When an S atom (bonded to H and C, and to Cu of the surface) of intact adsorbed EtSH on bare (111) face of Cu$_{2}$O (coverage 0.81 per nm²) is calculated with r²SCAN on r²SCAN+rVV10 geometries (remark: another termination may be more stable; the surface is metastable, as it has a lower form; less sure, as electrons probably drifted into a level that the hole pulls down), the net Bader charge of the core-ionized sulfur atom, core-hole charge included is -0.11 e and the ΔN$_{Bader}$ of the adsorbate (core-hole state minus ground state, overestimates charge transfer) is 0.41.